{"compound": "tetragonal GaZn2Ti5", "space_group": "I4/mmm, No. 139", "method": "r²SCAN", "hyperbolic bandwidth [eV]": 0.00, "mean imaginary dielectric constant ε₂ due to interband transitions at wavelengths of 800 to 2500 nm": 39}
{"compound": "monoclinic Tm2NdNa3Se6", "space_group": "C2/m, No. 12", "method": "r2SCAN+rVV10", "Tm–Se nearest-neighbor distance [Å]": 2.83, "Nd–Se nearest-neighbor distance [Å]": 2.93, "Na–Se nearest-neighbor distance [Å]": 2.94}
{"compound": "orthorhombic Y3AsTe2", "space_group": "Immm, No. 71", "method": "r2SCAN+rVV10", "Fermi-level density of states g(EF) in the presence of SOC [per eV per atom]": 0.41}
{"compound": "TiRu4Sn3", "space_group": "I4/mmm", "method": "r²SCAN", "optical absorption per unit volume of a small spherical particle in water between 400 and 700 nm [μm²/μm³]": 7.8, "optical absorption per unit volume of a small spherical particle in water between 700 and 1350 nm [μm²/μm³]": 3.2}